amorphous 2:1:3 indium-gallium-zinc oxide, Ga atom (bonded to 4 O; 3.31 Å from the defect) at interstitial H (charge -1; as H on metal; nearest metals In at 1.8 Å, Zn at 2.4 Å, Zn at 2.5 Å, In at 2.8 Å and Zn at 3.0 Å)
functional: DFT (r2SCAN)
remark: not checked against measurements; a learned potential made the glass; usually not the lowest form at this charge; without the cell's charged background, about 0.2 eV higher per unit of positive charge; with the core hole its sign may differ
initial-state Ga 1s binding-energy shift (relative to its element's mean in the defect-free film): 0.33 eV
initial-state Ga 1s binding-energy shift (relative to the same atom without the defect): 0.21 eV

amorphous Si3N4 bearing fluorine and NH in a rearranged geometry, one impact of a neutral 15 eV Ar atom, incident along the normal, aimed at a point 0.1 Å from the middle of the widest gap between the top atoms, on a line that passes 0.24 Å from H 1.7 Å below the top and 0.37 Å from N 2.5 Å below the top, slab at 0 K, depths below the host's highest atom, negative above it
functional: r²SCAN molecular dynamics
remark: the total energy wasn't well conserved; one trajectory, not a mean; a learned potential made the glass
kinetic energy of the slab (at 278.4 fs): 3.18 eV

gaseous SH(OiPr), name: hydrido(isopropoxo)sulfur
functional: binary-encounter-Bethe (BEB) theory on G0W0 levels//ωB97X-D3(BJ)
remark: not checked against measurements
total electron-impact ionization cross section at 70 eV: 14.3 Å²
total electron-impact ionization cross section at 100 eV: 14.0 Å²
total electron-impact ionization cross section at 200 eV: 11.1 Å²
total electron-impact ionization cross section at 500 eV: 6.48 Å²
total electron-impact ionization cross section at 1000 eV: 3.92 Å²

a shorted capacitor of polar (Pca21) HfO2 (001) between Mo(110) electrodes, 8 cation planes thick, bcc Mo strained to fit the film, abrupt single-domain model, polarization counted from cubic fluorite, with 1/2 O added and 1/2 H added for each outermost cation at its top interface, polarized away from the top interface
functional: PBEsol with a finer k-mesh on r²SCAN+rVV10 geometries
remark: the same calculation in HSE06 missed its lab check
electron barrier (interface that the polarization points away from): 1.64 eV
electron barrier (interface that the polarization points toward): 2.10 eV
hole barrier (interface that the polarization points away from): 2.75 eV
hole barrier (interface that the polarization points toward): 2.30 eV

bare (0001) surface of hexagonal La2O3, etch step *LaBr2 + HBr(g) → *LaBr2-Br + H (on 1 O), where Br is shared with La (HBr splitting its H-Br bond; once the site has reacted with 2 HBr), 1.20 nm² cell
functional: r²SCAN+rVV10
remark: the saddle may be that of another motion
La-Br distance at the transition state (a bond that the reaction forms): 5.58 Å
Br-H distance at the transition state (a bond that the reaction breaks): 1.42 Å

Cl on Se's site beside a vacancy of Se across the layer in free-standing monolayer 2H-MoSe2
functional: hybrid DFT (HSE06)
remark: such sites, shapes and spins missed their lab check
net spin moment (charge +1): 0.0 μB
distance from the Cl atom to its nearest neighbour, Mo (charge +1): 2.40 Å
Bader charge of the Cl atom (charge +1): -0.56 e
distance from the Cl atom to its nearest neighbour, Mo (charge 0): 2.41 Å
Bader charge of the Cl atom (charge 0): -0.59 e
net spin moment (charge -1): 2 μB

polar orthorhombic HfO2 (No. 29) with Y on 12.5% of cation sites, filling adjacent cation planes perpendicular to the b axis one after another, and compensating vacancies on 3.12% of O sites, stress-free, Hf28Y4O62 cell, uniform polarization reversal with oxygen crossing the cation planes, through Pbcm
functional: DFT (r2SCAN)
remark: the same calculation in r2SCAN+rVV10 missed its lab check; real films switch at far lower fields
intrinsic coercive field from the path's steepest slope (forward): 18.1 MV/cm
intrinsic coercive field from the path's steepest slope (backward): 20.2 MV/cm

CdMg3Te4 (P-43m), O-on-Te substitution (O_Te), an ordered alloy
functional: hybrid DFT (HSE06)
distance from the O atom to its nearest neighbour, Mg (charge 0): 1.95 Å
displacement of the O atom from the lattice site (charge 0): 0.62 Å
distance from the O atom to its nearest neighbour, Mg (charge -1): 1.94 Å
displacement of the O atom from the lattice site (charge -1): 0.68 Å
distance from the O atom to its nearest neighbour, Mg (charge -2): 1.91 Å
displacement of the O atom from the lattice site (charge -2): 1.09 Å

bare amorphous Al2O3, O atom (bonded to H and C, and to Al of the surface) of intact adsorbed MeOH, coverage 0.90 per nm²
functional: PBEsol ΔSCF on r²SCAN+rVV10 geometries
remark: one small patch, and a learned potential made the glass; at best metastable, as a reacted form is lower
core-level O 1s binding energy (from the vacuum level of the adsorbate-free surface, calibrated to one measured line): 540.97 eV
core-level O 1s binding-energy shift (relative to the substrate's own line): 4.08 eV

post-reactive complex for SiHCl2CH2CH3 + Zn(C2H5)2 → SiHCl(CH2CH3)2 + Zn(C2H5)Cl (ligand exchange, gas phase), singlet
functional: ωB97X-D3(BJ)
Zn-Cl distance (bond that the reaction forms): 2.14 Å
Zn-Cl Mayer bond order (bond that the reaction forms): 0.93

reaction Al(CH3CH(CH2)CH3)2(Cp)* → Al(CH3CH(CH2)CH3)2* + (Cp)* on Al/Cu-terminated θ-CuAl2(101)
functional: harmonic transition-state theory on RPBE//rev-vdW-DF2
remark: only an estimate, as no saddle converged; the reactant is unbound in this method, so this means little
log10 of the forward rate constant in s⁻¹ (200 °C): 9.2
log10 of the forward rate constant in s⁻¹ (300 °C): 9.8
log10 of the forward rate constant in s⁻¹ (400 °C): 10.3

aqueous conversion of [Ti(C6H13NO3)(OH)2] (distorted octahedral, singlet, ligand bound by 2 alcohol O, 1 alcohol OH and 1 amine N, protonated at coordinated alcohol O) to [Ti(C6H12NO3)(OH)] (trigonal bipyramidal, singlet, ligand bound by 3 alcohol O and 1 amine N), balanced by liquid water; ligand, in any protonation state: triethanolamine
functional: PBE0-D3(BJ)/SMD//B3LYP-D4 with no outer waters
remark: not checked against measurements
standard Gibbs energy change at 25 °C: -22.1 kJ/mol